Computed values

beta-Si3N4, substitutional As impurity at the N site (As_N), on the N site with 3 Si neighbours at a mean 1.73 Å, net spin 0 μB at charge +2 and 1 μB at charge +1 by r2SCAN (remark: one charge is never the lowest (negative U); from an extrapolated curve; such barriers missed their lab check, and real ones can be far lower) => classical capture barrier from the configuration-coordinate curves (electron capture at charge +2) 1.71 eV
monoclinic HfO2 (P2_1/c, monoclinic), substitutional In impurity at the Hf site (In_Hf), net spin 1 μB at charge 0 and 0 μB at charge -1 by HISS (remark: the same atoms are lower as another defect; such barriers missed their lab check, and real ones can be far lower) => classical capture barrier from the configuration-coordinate curves (electron capture at charge 0) 2.27 eV
low quartz (SiO2), substitutional Cu impurity at the Si site (Cu_Si), net spin 3 μB at charge 0 and 2 μB at charge -1 by r2SCAN (remark: such barriers missed their lab check, and real ones can be far lower) => classical capture barrier from the configuration-coordinate curves (hole capture at charge -1) 0.30 eV, Marcus capture barrier (hole capture at charge -1) 0.18 eV
InGaZnO4 (indium gallium zinc oxide) (P2/m, monoclinic), substitutional S impurity at the O site (S_O), with its cations ordered, on the O site with 1 Ga + 3 In neighbours at a mean 2.15 Å, net spin 0 μB at charge +6 and 1 μB at charge +5, in a metastable form at charge +6 by DD-r2SCAN (remark: it has rearranged away from the named sites; the same atoms are lower as another defect; one charge is never the lowest (negative U); an unsure charge correction; the carrier changes its orbital on the way; such barriers missed their lab check, and real ones can be far lower) => classical capture barrier from the configuration-coordinate curves (hole capture at charge +5) 0.04 eV
GaN (gallium nitride), substitutional Si impurity at the N site (Si_N), net spin 0 μB at charge +3 and 1 μB at charge +2 by HISS (remark: it has rearranged away from the named sites; one charge is never the lowest (negative U); the same atoms are lower as another defect; from an extrapolated curve; such barriers missed their lab check, and real ones can be far lower) => classical capture barrier from the configuration-coordinate curves (electron capture at charge +3) 0.93 eV
4H-SiC, native C interstitial (C_i), net spin 0 μB at charge +2 and 1 μB at charge +1 by HISS (remark: from an extrapolated curve; such barriers missed their lab check, and real ones can be far lower) => classical capture barrier from the configuration-coordinate curves (electron capture at charge +2) 1.89 eV
Si, Na–Pt defect pair (Na_i–Pt_Si), net spin 1 μB at charge 0 and 0 μB at charge -1 by HSE06 (remark: the spin is unsure; from an extrapolated curve; such barriers missed their lab check, and real ones can be far lower) => classical capture barrier from the configuration-coordinate curves (hole capture at charge -1) 0.93 eV